WC gives YVO₃ (space group Imma, no. 74) (remark: doubtful: it includes the strain energy of another functional's geometry) a formation energy per atom of -2.98 eV per atom.
r²SCAN gives ScGaAl₂O₆ (space group R3, no. 146) a formation energy per atom of -3.14 eV per atom.